Computed values

PBEsol at r²SCAN's lattice run on zirconium orthosilicate [I4_1/amd], P-for-Si substitution, charge +1, D2d symmetry finished: interatomic distance d_P–O from the defect P, averaged over 4 adjacent O atoms = 1.550 Å